Compound; System; Method; Remark; Solute contribution to the specific grain boundary resistance [fΩ m²]; Areal resistance [fΩ m²]; Mean electron reflection probability [%]; Landauer conductance per unit cross-sectional area [×10¹⁵ S/m²]
Ta-decorated Σ13(431)/[-111] STGB in bcc-Mo; solute in place of Mo, solute density per area 0.99 nm⁻²; PBEsol + Landauer transport; "the same calculation in r2SCAN missed its lab check on pure metals' clean boundaries; may not be converged"; 0.003; 0.774; 48.7; 0.6295